{"formula": "InSn", "sg": "Pmmn", "case": "zinc incorporated on the indium sublattice (ZnIn), doped with 6.25% zinc", "xc": "LDA", "density of electronic states g(E) within roughly 0.4 eV on either side of the Fermi level [states/eV per atom]": 0.461}